First-principles data

Formula	Symmetry	System	Theory	Remark	Calculated band gap [eV]	expt.
SrSnSe2	Cm	-	PBEsol	-	0.23	-
Sr₃InO (strontium indium oxide)	Pm3̄m	in the Ba₃InO lattice	HSE06	-	0.00	-
intermetallic Ru₃Ni₂Al₅	P2/m	-	PBEsol	-	0.00	-
BiNbO₄ (bismuth niobium oxide)	Cmc2₁	-1% biaxial strain parallel to (001)	HSE06	-	3.70	unstrained BiNbO4 (phase not stated): band gap = 3.5 eV
ZrPdSn	F-43m	-	HSE06	-	0.69	-
Au₂InAlTe₄ (gold indium aluminum telluride)	I4̄	in the Ag₂InAlTe₄ lattice	OFR2	-	0.00	-
InHBr	Immm	-	LDA	-	1.34	-
LaRh₂Ge₂ (lanthanum rhodium germanide)	I4/mmm	-	HSE06	-	0.00	-
intermetallic MnCoGa	I4mm	-	PBEsol	-	0.00	-
GaIn₃SeS₃	Pm	-1% biaxial strain parallel to (001)	LDA	-	1.56	-
L10 PdAu	P4/mmm	-	HSE12s	-	0.00	-
Ba₂MgCaSe₄ (barium magnesium calcium selenide)	P2/m	-	PBEsol	-	1.63	-
L12 ZrPt3	Pm-3m	+1.5% biaxial strain in the (001) plane	HSE06	-	0.00	-
TaNbAsSb	Imm2	-	HSE06	-	0.00	-
Cu₂TlAlSe₄ (copper thallium aluminum selenide)	I4̄	-	r2SCAN	doubtful: the gap is so narrow that the bands may be crossed or inverted	0.05	-
NaInSe2	P-3m1	-	HSE06	-	1.92	-